Simulation summary

Ni in place of one Sc atom 4.8 Å below the Sc-terminated ScSi(010) surface, axes c < a < b; rev-vdW-DF2 (remark: this method missed its lab check on pure metals); substitution energy (Ni taken from ferromagnetic solid Ni, Sc returned to solid Sc): 2.31 eV
Ni in place of one Si atom in the top plane of the Si-terminated C49-TiSi2(021) surface, axes a < c < b, Ni relaxes off the site; rev-vdW-DF2 (remark: this method missed its lab check on pure metals; the real surface would probably be partly covered by its own adatoms); substitution energy (Ni taken from ferromagnetic solid Ni, Si returned to solid Si): 0.60 eV
substitutional Ga at the Ti site 5.1 Å below the Si/Ti-terminated Ti5Si3(0001) surface; RPBE on rescaled rev-vdW-DF2 geometries (remark: the same calculation in rev-vdW-DF2 missed its lab check on pure metals); substitution energy (Ga taken from gaseous GaH3 minus 3/2 H2, Ti returned to solid Ti): 0.59 eV
Rh_Co defect 0.9 Å beneath the Co/Si-terminated (100) surface of CoSi; rev-vdW-DF2 (remark: this method missed its lab check on pure metals; the clean slab may be magnetic); substitution energy (Rh taken from solid Rh, Co returned to ferromagnetic solid Co): -0.46 eV
Ru_Si defect 5.0 Å beneath the Si/Ti-terminated (210) surface of TiSi, cell axes ordered b < c < a; RPBE on rescaled rev-vdW-DF2 geometries (remark: the same calculation in rev-vdW-DF2 missed its lab check on pure metals); substitution energy (Ru taken from solid Ru, Si returned to solid Si): 1.42 eV
La atom occupying an Ti site in amorphous Ti35Al15N50, unweighted average over sites; RPBE on r2SCAN geometries (remark: not checked against measurements; a learned potential made the glass); substitution energy (against bulk La and bulk Ti): 1.11 eV
Mn in place of one Mo atom 5.2 Å below the Mo(111) surface; rev-vdW-DF2 (remark: this method missed its lab check on pure metals); substitution energy (Mn taken from a free Mn atom, Mo returned to solid Mo): -3.30 eV
Ir in place of one Ru atom 0.7 Å below the Ru(10-10) surface; RPBE on rescaled rev-vdW-DF2 geometries (remark: the same calculation in rev-vdW-DF2 missed its lab check on pure metals); substitution energy (Ir taken from solid Ir, Ru returned to solid Ru): -0.32 eV; segregation energy (from the like site 4.6 Å deep, negative if this site is favored): -0.08 eV
Bi atom occupying an Ti site in amorphous TiB2, unweighted average over sites; PBEsol on r2SCAN geometries (remark: not checked against measurements; a learned potential made the glass); substitution energy (against bulk Bi and bulk Ti): 5.86 eV
one substitutional Nb in the first layer of Ni(100) in its ferromagnetic state; BEEF-vdW on rescaled rev-vdW-DF2 geometries (remark: the same calculation in rev-vdW-DF2 missed its lab check on pure metals); substitution energy (Nb taken from solid Nb, Ni returned to ferromagnetic solid Ni): -0.47 eV; segregation energy (from the like site 5.2 Å deep, negative if this site is favored): 0.21 eV
Ga atom occupying an Ru site in amorphous Ru70Ta30, unweighted average over sites; RPBE on r2SCAN geometries (remark: not checked against measurements; a learned potential made the glass); substitution energy (against bulk Ga and bulk Ru): -0.34 eV
IrSi(011) slab with one H atom substituted at the Ir site 3.5 Å below its Si-terminated surface, axes b < a < c, H sits at the side of the vacancy, whose formation is included; RPBE on rescaled rev-vdW-DF2 geometries (remark: the same calculation in rev-vdW-DF2 missed its lab check on pure metals); substitution energy (H taken from gaseous ½ H2, Ir returned to solid Ir): 1.62 eV